Calculated properties

According to ωB97M-V//r2SCAN+rVV10, HfCp(NMe2)3 adsorbed on AlN(0001), with NH2 on three in four of the top Al atoms and NH3 on the rest (molecular adsorption, coverage 1.00 nm⁻²) (remark: not checked against measurements; the slab has an unscreened polarization field) has an adsorption energy (negative if bound) of -0.91 eV.
According to r2SCAN+rVV10, HI adsorbed on bare Ir(111) (coverage 0.98 per nm², intact) (remark: this method missed its lab check; at best metastable, as a reacted form is lower in r2SCAN+rVV10) has an adsorption energy (negative if bound) of -0.78 eV.
According to optB88-vdW//rev-vdW-DF2, IrCp(CO)2 adsorbed on Si-terminated IrSi(011) (axes b < a < c) (remark: the same calculation in rev-vdW-DF2 missed its lab check) has an adsorption energy (negative if bound) of -2.04 eV and a formation energy (against Ir(s), CH4(g), H2O(g) and H2(g)) of 8.08 eV.
At the RPBE-D3//r2SCAN+rVV10 level, acetylacetone (enol) adsorbed on bare β-Si3N4(0001) (molecular adsorption, coverage 0.67 nm⁻²) (remark: not checked against measurements; the surface is metastable, as it has a lower form; at best metastable, as a reacted form is lower in r2SCAN+rVV10) shows an adsorption energy (negative if bound) of -3.12 eV.
At the vdW-DF2 level, (2,4-dimethylpentadienyl)(ethylcyclopentadienyl)ruthenium adsorbed on bare W(110) (coverage 0.88 per nm², intact) (remark: the same calculation in r2SCAN+rVV10 missed its lab check; partly dissociated, with a bond stretched by over 18%) shows an adsorption energy (negative if bound) of -2.53 eV.
At the ωB97M-V//r2SCAN+rVV10 level, Cl2 bound to hydroxylated α-Al2O3(0001), areal density of bridging OH 15.3/nm² (molecular adsorption, coverage 0.73 nm⁻²) (remark: not checked against measurements) shows an adsorption energy (negative if bound) of -0.37 eV.
At the rev-vdW-DF2//r2SCAN+rVV10 level, HNEtMe adsorbed on bare monoclinic HfO2(-111) (molecular adsorption, coverage 0.76 nm⁻²) shows an adsorption energy (negative if bound) of -1.48 eV.
At the rev-vdW-DF2 level, PF3 adsorbed on the Ru (0001) facet (remark: this method missed its lab check) shows an adsorption energy (negative if bound) of -1.81 eV and a formation energy (against HF(g), PH3(g) and H2(g)) of -3.21 eV.
According to RPBE-D3//r2SCAN+rVV10, Ta(NMe2)5 adsorbed on Si(100)-(2×1), with one Cl on each dimer atom (molecular adsorption, coverage 0.85 nm⁻²) (remark: not checked against measurements; the gap nearly closes, so it's sensitive to the cell and method) has an adsorption energy (negative if bound) of -0.63 eV.
At the rev-vdW-DF2 level, SiH3(NMe2) adsorbed on TiN(111), with a full layer of O in the places of the next N (molecular adsorption, coverage 1.08 nm⁻²) (remark: not checked against measurements; an idealized termination; a bond of the surface opens) shows an adsorption energy (negative if bound) of -0.85 eV.
At the r2SCAN+rVV10//rev-vdW-DF2 level, AlH2(CH3) on Al-terminated RuAl(100) (remark: the same calculation in rev-vdW-DF2 missed its lab check) shows an adsorption energy (negative if bound) of -2.67 eV and a formation energy (against Al(s), CH4(g) and H2(g)) of -0.92 eV.
At the vdW-DF2 level, Si2Cl6 on clean NiSi(010) (Pnma setting, b the shortest axis) (molecular adsorption, coverage 0.89 nm⁻²) (remark: not checked against measurements; the thin slab distorts; the surface is metastable, as it has a lower form; at best metastable, as a reacted form is lower in r2SCAN+rVV10) shows an adsorption energy (negative if bound) of -0.50 eV.
According to r2SCAN+rVV10//rev-vdW-DF2, Ti-precovered (17.6 atoms/nm²), Si-terminated C54-TiSi2(111) with adsorbed SiH4 (1.36 nm² surface supercell) (remark: the same calculation in rev-vdW-DF2 missed its lab check on clean surfaces; may include the slab's own magnetism; an adsorbed state may be short-lived; it may split as it lands) has an adsorption energy (negative if bound) of -0.48 eV.
According to r2SCAN+rVV10//rev-vdW-DF2, a CH3C(CH3)O adsorbate on γ-phase TiAl(110) with Al termination (remark: the same calculation in rev-vdW-DF2 missed its lab check; the slab's lower magnetic state isn't used) has an adsorption energy (negative if bound) of -1.60 eV and a formation energy (against CH4(g), H2O(g) and H2(g)) of 1.63 eV.
According to RPBE-D3//r2SCAN+rVV10, (3-aminopropyl)triethoxysilane adsorbed on amorphous SiO2 with 4.1 Si-CH3 per nm² (molecular adsorption, coverage 0.69 nm⁻²) (remark: not checked against measurements; one small patch, and a learned potential made the glass) has an adsorption energy (negative if bound) of -0.90 eV.
According to RPBE//rev-vdW-DF2, Al(Me-amd)(C2H5)2 adsorbed on Al-terminated θ-CuAl2(001) (Me-amd: N,N'-dimethylacetamidinate) (remark: the same calculation in rev-vdW-DF2 missed its lab check) has an adsorption energy (negative if bound) of 0.08 eV and a formation energy (against Al(s), CH4(g), NH3(g) and H2(g)) of 7.64 eV.
According to RPBE, atomic S adsorbed on bare CoSi2(111), ending in a Si-Co-Si trilayer (surface coverage 0.91 /nm²) (remark: not checked against measurements; a bond of the surface opens) has an adsorption energy (negative if bound) of -4.16 eV.
According to r2SCAN+rVV10, SiCl2(ads) on freestanding ML-MoS2 (molecular adsorption, coverage 0.72 nm⁻²) (remark: not checked against measurements) has an adsorption energy (negative if bound) of -0.51 eV.
According to RPBE//rev-vdW-DF2, CH2CHCCH adsorbed on Al/Rh-terminated RhAl(110) (remark: the same calculation in rev-vdW-DF2 missed its lab check) has an adsorption energy (negative if bound) of -1.19 eV and a formation energy (against CH4(g) and H2(g)) of 5.93 eV.
At the ωB97M-V//r2SCAN+rVV10 level, GaEt3 adsorbed on a free monolayer of WSe2 (molecular adsorption, coverage 0.66 nm⁻²) (remark: not checked against measurements) shows an adsorption energy (negative if bound) of -0.87 eV.
At the ωB97M-V//r2SCAN+rVV10 level, GaEt3 adsorbed on Si0.5Ge0.5(100), with OH on each dimer's Si and H on its Ge, on alternate sides of the row (molecular adsorption, coverage 0.82 nm⁻²) (remark: not checked against measurements; one random arrangement of the alloy) shows an adsorption energy (negative if bound) of -1.15 eV.
At the HSE06-D3//r2SCAN+rVV10 level, O2 on fluorinated monoclinic ZrO2(-111) with 18.0 F/nm² (molecular adsorption, coverage 0.75 nm⁻²) (remark: not checked against measurements; the surface is metastable, as it has a lower form) shows an adsorption energy (negative if bound) of -0.12 eV.
According to r2SCAN+rVV10//rev-vdW-DF2, SiCl2 bound to the silicon-terminated (10-11) face of hexagonal-phase MoSi2 (remark: the same calculation in rev-vdW-DF2 missed its lab check; some starts fell apart, so it may be short-lived) has an adsorption energy (negative if bound) of -2.75 eV and a formation energy (against HCl(g), SiH4(g) and H2(g)) of -2.66 eV.
At the HSE06-D3//r2SCAN+rVV10 level, hydroxylated bixbyite In2O3(111) (3.4 bridging OH per nm²) with adsorbed O3 (molecular adsorption, coverage 0.56 nm⁻²) (remark: not checked against measurements) shows an adsorption energy (negative if bound) of -0.33 eV.
At the RPBE//rev-vdW-DF2 level, SiH4 on the Sc/Si-terminated ScSi(010) surface (c < a < b setting) (remark: the same calculation in rev-vdW-DF2 missed its lab check) shows an adsorption energy (negative if bound) of -0.63 eV.
At the RPA+rSE@PBEsol//r2SCAN+rVV10 level, TiCl4 on an initially clean (110) surface of In0.5Ga0.5As (molecular adsorption, coverage 0.69 nm⁻²) (remark: not checked against measurements; the alloy is an ordered stand-in) shows an adsorption energy (negative if bound) of -1.49 eV.
According to r2SCAN+rVV10, TiCl4 adsorbed on bare Ge(111), with adatoms and rest atoms (2×2) (coverage 0.60 per nm², intact) (remark: this method missed its lab check; at best metastable, as a reacted form is lower in r2SCAN+rVV10) has an adsorption energy (negative if bound) of -0.82 eV.
According to ωB97M-V//r2SCAN+rVV10, octafluorocyclobutane adsorbed on hydroxylated anatase TiO2(001), with 4.7 terminal OH per nm² (molecular adsorption, coverage 0.78 nm⁻²) (remark: not checked against measurements; the real surface's reconstruction is left out) has an adsorption energy (negative if bound) of -0.48 eV.
At the r2SCAN+rVV10//rev-vdW-DF2 level, SiH3N(C(CH3)(NCH3))(CH3) adsorbed on Ni-terminated δ-Ni2Si(100) (axes b < a < c) (remark: the same calculation in rev-vdW-DF2 missed its lab check; some starts fell apart, so it may be short-lived) shows an adsorption energy (negative if bound) of -3.22 eV and a formation energy (against CH4(g), NH3(g), SiH4(g) and H2(g)) of 1.65 eV.
According to rev-vdW-DF2, Hf(NMe2)4 adsorbed on bare RuO2(110) (coverage 0.85 per nm², intact) (remark: the same calculation in r2SCAN+rVV10 missed its lab check; partly dissociated, with a bond stretched by over 18%; at best metastable, as a reacted form is lower in r2SCAN+rVV10) has an adsorption energy (negative if bound) of -4.12 eV.
According to r2SCAN+rVV10//rev-vdW-DF2, MoOBr3 on Si-terminated Mo3Si(110) (remark: the same calculation in rev-vdW-DF2 missed its lab check; some starts fell apart, so it may be short-lived) has an adsorption energy (negative if bound) of -3.63 eV and a formation energy (against Mo(s), HBr(g), H2O(g) and H2(g)) of -4.40 eV.
According to ωB97M-V//r2SCAN+rVV10, BCl3/a-InGaZnO4, clean amorphous surface (molecular adsorption, coverage 0.86 nm⁻²) (remark: not checked against measurements; partly dissociated, with a bond stretched by over 18%; one small patch, and a learned potential made the glass; at best metastable, as a reacted form is lower in r2SCAN+rVV10) has an adsorption energy (negative if bound) of -2.39 eV.